We ran scalar-relativistic CCSD(T) on an isolated pair of neutral N and Se atoms (lowest electronic state found, classical scattering by the repulsive part of the potential, by centre-of-mass energy) (remark: not checked against measurements; less sure, as one determinant describes the pair poorly) and found that its MTCS at 300 eV is 1.42 Å², its MTCS at 1000 eV is 0.649 Å² and its MTCS at 3000 eV is 0.284 Å².
When an isolated pair of neutral Kr and In atoms (lowest electronic state found, classical scattering by the repulsive part of the potential, by centre-of-mass energy) is calculated with scalar-relativistic r2SCAN (remark: not checked against measurements), the MTCS at 100 eV is 5.10 Å², the MTCS at 300 eV is 3.15 Å², the MTCS at 1000 eV is 1.77 Å² and the MTCS at 3000 eV is 0.919 Å².
When an isolated pair of neutral Ne and Ba atoms (lowest electronic state found, classical scattering by the repulsive part of the potential, by centre-of-mass energy) is calculated with scalar-relativistic ωB97M-V (remark: not checked against measurements), the MTCS at 100 eV is 3.59 Å², the MTCS at 300 eV is 2.14 Å² and the MTCS at 1000 eV is 1.07 Å².
We ran scalar-relativistic CCSD(T) on the calcium–indium neutral-atom pair in isolation (lowest-energy state found, classical scattering from the repulsive branch, as a function of c.m. collision energy) (remark: not checked against measurements) and found that its MTCS at 100 eV is 4.60 Å², its MTCS at 300 eV is 2.68 Å², its MTCS at 1000 eV is 1.40 Å² and its MTCS at 3000 eV is 0.701 Å².
We ran scalar-relativistic CCSD(T) on an isolated pair of neutral Ba and Ir atoms (lowest electronic state found, classical scattering by the repulsive part of the potential, by centre-of-mass energy) (remark: not checked against measurements; less sure, as one determinant describes the pair poorly) and found that its MTCS at 1000 eV is 2.26 Å² and its MTCS at 3000 eV is 1.27 Å².
When the tungsten–osmium neutral-atom pair in isolation (lowest-energy state found, classical scattering from the repulsive branch, as a function of c.m. collision energy) is calculated with scalar-relativistic PBE0 (remark: not checked against measurements), the MTCS at 100 eV is 5.02 Å², the MTCS at 300 eV is 3.49 Å², the MTCS at 1000 eV is 2.15 Å² and the MTCS at 3000 eV is 1.28 Å².
When the arsenic–cadmium neutral-atom pair in isolation (lowest-energy state found, classical scattering from the repulsive branch, as a function of c.m. collision energy) is calculated with scalar-relativistic MP2 (remark: not checked against measurements), the MTCS at 100 eV is 4.51 Å² and the MTCS at 300 eV is 2.93 Å².
When the phosphorus–platinum neutral-atom pair in isolation (lowest-energy state found, classical scattering from the repulsive branch, as a function of c.m. collision energy) is calculated with scalar-relativistic r2SCAN (remark: not checked against measurements), the MTCS at 100 eV is 3.93 Å², the MTCS at 300 eV is 2.52 Å², the MTCS at 1000 eV is 1.35 Å² and the MTCS at 3000 eV is 0.689 Å².